Computed values

aqueous acid attack by H₃O⁺ on cluster-modeled WO₃ (WO₂(OH)-OWO₂OH) with hydrolytic W-O bond rupture (extra explicit H2O: 4, etchant: 1 mol/L, reaction type: hydrolysis) was studied in PBE0-D3(BJ)/SMD//B3LYP-D4 (remark: this method missed its lab check; the vibrations don't confirm a saddle; the metal has fewer neighbors than in many solids, so may react far more easily than its film; the metal may hold too few waters; ωB97M-V's barriers on metals are below measured ones; forms with a further bridge, which can be much lower, were left out), where its largest free energy barrier at 25 °C measured from the reactants or any preceding minimum equals 38.0 kJ/mol and its decadic logarithm of the Eyring–Polanyi rate per bond in s⁻¹ at 25 °C with etchant at 1 mol dm⁻³ equals 6.1.

silicon–carbon bond cleavage by H₃PO₄ under aqueous conditions for SiC or SiCO modeled as the cluster Si(OH)₂F-CH₂SiH₃ (extra explicit waters: 3, etchant: 1 M, mechanism: associative) was studied in ωB97M-V/C-PCM//B3LYP-D4 (remark: this method missed its lab check), where its largest free energy barrier at 25 °C measured from the reactants or any preceding minimum equals 159.8 kJ/mol and its decadic logarithm of the Eyring–Polanyi rate per bond in s⁻¹ at 25 °C with etchant at 1 mol dm⁻³ equals -15.2.

Within PBE0-D3(BJ)/SMD//B3LYP-D4, the aqueous-phase oxidation of GeH₂F-SiH₃ (a cluster representing SiGe) at the Ge-Si bond by the HO₂⁻ ion (3 additional explicit water molecules, 1 M etchant, stepwise oxidation, alternative to the lowest pathway found) (remark: this method missed its lab check; rough, as a constrained structure stands in for a saddle; the vibrations don't confirm a saddle; ωB97M-V's barriers for Ge and SiGe are far above those from measured etch rates) is found to have a largest free energy barrier at 25 °C measured from the reactants or any preceding minimum of 39.0 kJ/mol.

the wet-chemical oxidation of the Ge-Si bond in SiGe (GeH(SiH₃)₂-SiH₃ cluster) by F⁻-containing aqueous H₂O₂ (3 more explicit waters, c(etchant) = 1 mol/L, etchant preassembled, oxidation in multiple steps) was studied in r2SCAN-D4/SMD//B3LYP-D4 (remark: this method missed its lab check; ωB97M-V's barriers for Ge and SiGe are far above those from measured etch rates), where its largest free energy barrier at 25 °C measured from the reactants or any preceding minimum equals 61.6 kJ/mol and its base-10 logarithm of the per-bond Eyring rate in s⁻¹ at 25 °C and a pre-associated etchant concentration of 1 mol L⁻¹ equals 2.0.